DFT results

Ba3ZrRu2O9 (barium zirconium ruthenium oxide) (space group P-3m1, No. 164) by MACE-MPA-0 (machine-learned potential) -> lowest Γ-point phonon frequency excluding acoustic modes (imaginary reported as negative) 94.15 1/cm
KZn4PO3 (space group P-6m2, No. 187) by MACE-MPA-0 (machine-learned potential) -> lowest Γ-point phonon frequency excluding acoustic modes (imaginary reported as negative) -38.60 1/cm
rubidium chloride (RbCl) (space group P6_3/mmc, No. 194) by MS2 -> lowest Γ-point phonon frequency excluding acoustic modes (imaginary reported as negative) 42.24 1/cm
hexagonal zinc metatitanate by DFT (PBEsol) -> lowest Γ-point phonon frequency excluding acoustic modes (imaginary reported as negative) 138.4 1/cm, mean electronic dielectric constant ε∞ 5.900, zero-frequency electronic refractive index (directional average) 2.429, linear birefringence (e-ray index minus o-ray index) -0.240
GeS, sheet by CHGNet 0.3.0 (machine-learned potential) -> lowest Γ-point phonon frequency excluding acoustic modes (imaginary reported as negative) 55.61 1/cm
ordered GaSe0.25S0.75 (space group Pm, No. 6) by SevenNet-l3i5 (machine-learned potential) -> lowest Γ-point phonon frequency excluding acoustic modes (imaginary reported as negative) 49.69 1/cm
intermetallic AgCu2In (space group Pm, No. 6) by SevenNet-l3i5 (machine-learned potential) -> lowest Γ-point phonon frequency excluding acoustic modes (imaginary reported as negative) 61.14 1/cm
ordered CdS0.5Se0.5 (space group P4/mmm, No. 123) by DFT (PBEsol) -> lowest Γ-point phonon frequency excluding acoustic modes (imaginary reported as negative) 50.58 1/cm
CuZnO2 (copper zinc oxide) (space group P-4m2, No. 115) by SevenNet-l3i5 (machine-learned potential) -> lowest Γ-point phonon frequency excluding acoustic modes (imaginary reported as negative) 87.49 1/cm
Sr2LaTaO6 (space group R-3) by SevenNet-l3i5 (machine-learned potential) -> lowest Γ-point phonon frequency excluding acoustic modes (imaginary reported as negative) 67.60 1/cm
MgY4P4O (space group P-43m, No. 215) by MACE-MPA-0 (machine-learned potential) -> lowest Γ-point phonon frequency excluding acoustic modes (imaginary reported as negative) 65.57 1/cm
Pb2MgSSe2 (space group Immm, No. 71) by MACE-MPA-0 (machine-learned potential) -> lowest Γ-point phonon frequency excluding acoustic modes (imaginary reported as negative) -149.4 1/cm
cubic perovskite potassium niobate, (001)-plane biaxial strain: +1% by MACE-MPA-0 (machine-learned potential) -> lowest Γ-point phonon frequency excluding acoustic modes (imaginary reported as negative) -264.4 1/cm
hexagonal nickel(II) sulfide by DFT (r2SCAN) -> lowest Γ-point phonon frequency excluding acoustic modes (imaginary reported as negative) 99.66 1/cm
intermetallic AuCu9In2 (space group P3m1, No. 156) by SevenNet-l3i5 (machine-learned potential) -> lowest Γ-point phonon frequency excluding acoustic modes (imaginary reported as negative) 21.67 1/cm
YSn2Pb (space group P4/mmm) by PET-OMat-S (machine-learned potential) -> lowest Γ-point phonon frequency excluding acoustic modes (imaginary reported as negative) 70.37 1/cm
Ga2AlSbAs2 (space group P3m1), -2% uniaxial strain along [11-20] by PET-OMat-S+D3(BJ) (machine-learned potential) -> lowest Γ-point phonon frequency excluding acoustic modes (imaginary reported as negative) 44.41 1/cm
BCT-zinc oxide, -2.25% [100] uniaxial strain, lateral dimensions fixed by DFT (PBEsol) -> lowest Γ-point phonon frequency excluding acoustic modes (imaginary reported as negative) 39.37 1/cm
InScO3 (indium scandium oxide) (space group P6_3/mmc, No. 194) by DFT (PBEsol) -> lowest Γ-point phonon frequency excluding acoustic modes (imaginary reported as negative) 69.31 1/cm, mean electronic dielectric constant ε∞ 4.680
rhombohedral germanium telluride, (10-10)-plane biaxial strain: -2.4% by DFT (PBEsol) -> lowest Γ-point phonon frequency excluding acoustic modes (imaginary reported as negative) 86.72 1/cm
intermetallic LiAg2 (space group P-62m, No. 189) by MACE-MPA-0 (machine-learned potential) -> lowest Γ-point phonon frequency excluding acoustic modes (imaginary reported as negative) 40.84 1/cm
intermetallic AuAg2Sn (space group Amm2, No. 38) by MACE-MPA-0 (machine-learned potential) -> lowest Γ-point phonon frequency excluding acoustic modes (imaginary reported as negative) 35.28 1/cm
Li2NaAs (space group Fm-3m) by DFT (LDA) -> lowest Γ-point phonon frequency excluding acoustic modes (imaginary reported as negative) 161.7 1/cm
InAlS3 (indium aluminum sulfide) (space group Cm, No. 8), -1% [010] uniaxial strain by PBE+D3(BJ) -> lowest Γ-point phonon frequency excluding acoustic modes (imaginary reported as negative) 47.35 1/cm, mean electronic dielectric constant ε∞ 6.788, zero-frequency electronic refractive index (directional average) 2.605